Calculated properties

[DFT (r2SCAN)] strontium hafnium nitride (Sr4HfN4) (P-1, no. 2): conduction-band density of states effective mass = 0.39 m_e, hole density-of-states effective mass = 2.77 m_e, minimum interband spacing to the next-higher band over near-edge electron states = 0.78 eV, smallest principal value of the conduction-band effective mass tensor = 0.32 m_e, largest principal value of the conduction-band effective mass tensor = 0.48 m_e, abs(Ec↑ − Ec↓) = 0.00 eV